First-principles data

compound	case	method	remark	result
Mo(PF)(ads) → Mo(ads) + PF(ads) on Mo(110)	-	harmonic transition-state theory on rev-vdW-DF2	this method missed its lab check on barriers	decadic logarithm of the forward rate coefficient in s⁻¹ at 200 °C 4.5; decadic logarithm of the forward rate coefficient in s⁻¹ at 300 °C 5.9; decadic logarithm of the forward rate coefficient in s⁻¹ at 400 °C 6.9; log10 of the reverse rate constant in s⁻¹ at 300 °C, per site at unit coverages 6.0
the reaction cyclo[CH(SiH)CHCHCHCH]* → cyclo[CH(Si)CHCHCHCH]* + H* on Si-terminated C54-TiSi2(111)	-	harmonic transition-state theory on r2SCAN+rVV10//rev-vdW-DF2	the same calculation in rev-vdW-DF2 missed its lab check on barriers	decadic logarithm of the forward rate coefficient in s⁻¹ at 200 °C 8.5; decadic logarithm of the forward rate coefficient in s⁻¹ at 300 °C 9.3; decadic logarithm of the forward rate coefficient in s⁻¹ at 400 °C 9.8; log10 of the reverse rate constant in s⁻¹ at 300 °C, per site at unit coverages 11.4
dissociation of SiH₂OCH(CH₂N(CH₃)₂)(CH₃)* into dmap* and SiH₂* on the Si-terminated NiSi₂(111) surface	dmap: 1-dimethylamino-2-propoxide	harmonic transition-state theory on RPBE//rev-vdW-DF2	-	decadic logarithm of the forward rate coefficient in s⁻¹ at 200 °C 10.1; decadic logarithm of the forward rate coefficient in s⁻¹ at 300 °C 10.8; decadic logarithm of the forward rate coefficient in s⁻¹ at 400 °C 11.2; log10 of the reverse rate constant in s⁻¹ at 300 °C, per site at unit coverages 9.6
CH₃CH₂CH₂(ads) → CH₃CH₂CH(ads) + H(ads) on the Rh(211) surface	-	harmonic transition-state theory on r2SCAN+rVV10//rev-vdW-DF2	the same calculation in rev-vdW-DF2 missed its lab check on barriers; the slab's lower magnetic state isn't used	decadic logarithm of the forward rate coefficient in s⁻¹ at 200 °C 10.5; decadic logarithm of the forward rate coefficient in s⁻¹ at 300 °C 10.9; decadic logarithm of the forward rate coefficient in s⁻¹ at 400 °C 11.3; log10 of the reverse rate constant in s⁻¹ at 300 °C, per site at unit coverages 8.0
the reaction SiClCH3* → SiCH3* + Cl* on Ni(111)	-	harmonic transition-state theory on RPBE//rev-vdW-DF2	-	decadic logarithm of the forward rate coefficient in s⁻¹ at 200 °C 10.7; decadic logarithm of the forward rate coefficient in s⁻¹ at 300 °C 11.0; decadic logarithm of the forward rate coefficient in s⁻¹ at 400 °C 11.3; log10 of the reverse rate constant in s⁻¹ at 300 °C, per site at unit coverages 8.1
the reaction CH3N(CH2)CH3* → N(CH3)2* + CH2* on Al-terminated Al3Ta(110)	-	harmonic transition-state theory on r2SCAN+rVV10//rev-vdW-DF2	the same calculation in rev-vdW-DF2 missed its lab check on barriers	decadic logarithm of the forward rate coefficient in s⁻¹ at 200 °C -3.3; decadic logarithm of the forward rate coefficient in s⁻¹ at 300 °C -0.2; decadic logarithm of the forward rate coefficient in s⁻¹ at 400 °C 1.9; log10 of the reverse rate constant in s⁻¹ at 300 °C, per site at unit coverages -4.4
Al(N(CH₃)₂)2(ad) → Al(N(CH₃)₂)(ad) + N(CH₃)₂(ad) on NiAl(110) (Al/Ni-terminated)	-	harmonic transition-state theory on rev-vdW-DF2	this method missed its lab check on barriers	decadic logarithm of the forward rate coefficient in s⁻¹ at 200 °C 2.5; decadic logarithm of the forward rate coefficient in s⁻¹ at 300 °C 4.5; decadic logarithm of the forward rate coefficient in s⁻¹ at 400 °C 5.9; log10 of the reverse rate constant in s⁻¹ at 300 °C, per site at unit coverages 10.0
reaction SiCl* → Cl* + Si* on Si-terminated TiSi(210) (axes b < c < a)	-	harmonic transition-state theory on r2SCAN+rVV10//rev-vdW-DF2	the same calculation in rev-vdW-DF2 missed its lab check on barriers	decadic logarithm of the forward rate coefficient in s⁻¹ at 200 °C 11.2; decadic logarithm of the forward rate coefficient in s⁻¹ at 300 °C 11.5; decadic logarithm of the forward rate coefficient in s⁻¹ at 400 °C 11.7; log10 of the reverse rate constant in s⁻¹ at 300 °C, per site at unit coverages 8.0
the reaction acac* + N2H4* → Hacac* + NH2NH* on Ir(211)	Hacac: acetylacetone (enol), acac: acetylacetonate	harmonic transition-state theory on RPBE//rev-vdW-DF2	-	log10 k_fwd (s⁻¹ per site, unit coverages) at 200 °C 4.4; log10 k_fwd (s⁻¹ per site, unit coverages) at 300 °C 6.0; log10 k_fwd (s⁻¹ per site, unit coverages) at 400 °C 7.1; log10 of the reverse rate constant in s⁻¹ at 300 °C, per site at unit coverages 9.5
the reaction COOH* → CO2* + H* on W(110)	-	harmonic transition-state theory on r2SCAN+rVV10//rev-vdW-DF2	the same calculation in rev-vdW-DF2 missed its lab check on barriers	decadic logarithm of the forward rate coefficient in s⁻¹ at 200 °C 6.9; decadic logarithm of the forward rate coefficient in s⁻¹ at 300 °C 7.9; decadic logarithm of the forward rate coefficient in s⁻¹ at 400 °C 8.6; log10 of the reverse rate constant in s⁻¹ at 300 °C, per site at unit coverages -1.1
the reaction NO* → N* + O* on Co/Si-terminated CoSi2(110)	-	harmonic transition-state theory on optB88-vdW//rev-vdW-DF2	the same calculation in rev-vdW-DF2 missed its lab check on barriers	decadic logarithm of the forward rate coefficient in s⁻¹ at 200 °C 11.6; decadic logarithm of the forward rate coefficient in s⁻¹ at 300 °C 11.7; decadic logarithm of the forward rate coefficient in s⁻¹ at 400 °C 11.7; log10 of the reverse rate constant in s⁻¹ at 300 °C, per site at unit coverages -14.1
the reaction AlH2I* → AlH2* + I* on Al/Co-terminated CoAl(110)	-	harmonic transition-state theory on r2SCAN+rVV10//rev-vdW-DF2	the same calculation in rev-vdW-DF2 missed its lab check on barriers; the saddle is mainly another motion than the bond's breaking; the slab's lower magnetic state isn't used	decadic logarithm of the forward rate coefficient in s⁻¹ at 200 °C 0.6; decadic logarithm of the forward rate coefficient in s⁻¹ at 300 °C 2.5; decadic logarithm of the forward rate coefficient in s⁻¹ at 400 °C 3.9; log10 of the reverse rate constant in s⁻¹ at 300 °C, per site at unit coverages 1.6; log10 of the reactive uptake coefficient per gas-surface collision at T = 300 °C 0.0
CH₃C(O)CHC(CH₂)O(ads) → CH₂C(O)CHC(CH₂)O(ads) + H(ads) on the Pt(111) surface	-	harmonic transition-state theory on rev-vdW-DF2	this method missed its lab check on barriers	decadic logarithm of the forward rate coefficient in s⁻¹ at 200 °C 5.0; decadic logarithm of the forward rate coefficient in s⁻¹ at 300 °C 6.2; decadic logarithm of the forward rate coefficient in s⁻¹ at 400 °C 7.1; log10 of the reverse rate constant in s⁻¹ at 300 °C, per site at unit coverages 5.4
reaction cyclo[CH2CH2CH2CH2CH]* → cyclo[CH2CH2CH2CHCH]* + H* on Si-terminated HfSi(210) (axes b < c < a)	-	harmonic transition-state theory on rev-vdW-DF2	this method missed its lab check on barriers	decadic logarithm of the forward rate coefficient in s⁻¹ at 200 °C 10.5; decadic logarithm of the forward rate coefficient in s⁻¹ at 300 °C 11.0; decadic logarithm of the forward rate coefficient in s⁻¹ at 400 °C 11.3; log10 of the reverse rate constant in s⁻¹ at 300 °C, per site at unit coverages 9.4
the reaction N(CH3)2* + NH3* → HN(CH3)2* + NH2* on Hf/N-terminated HfN(100)	-	harmonic transition-state theory on r2SCAN+rVV10//rev-vdW-DF2	the same calculation in rev-vdW-DF2 missed its lab check on barriers; the program warned about an electronic state; a lower minimum lies just before the saddle	log10 k_fwd (s⁻¹ per site, unit coverages) at 200 °C 10.3; log10 k_fwd (s⁻¹ per site, unit coverages) at 300 °C 10.4; log10 k_fwd (s⁻¹ per site, unit coverages) at 400 °C 10.5
bimolecular surface reaction of RuF₅ and SiH₃ adsorbates to RuF₄ and SiH₃F adsorbates on the (0001) face of ruthenium	-	harmonic transition-state theory on RPBE//rev-vdW-DF2	a lower path, on which other bonds change too, may exist; a reactant or product has no intact minimum; further bonds break past the saddle	log10 k_fwd (s⁻¹ per site, unit coverages) at 200 °C -0.1; log10 k_fwd (s⁻¹ per site, unit coverages) at 300 °C 2.1; log10 k_fwd (s⁻¹ per site, unit coverages) at 400 °C 3.6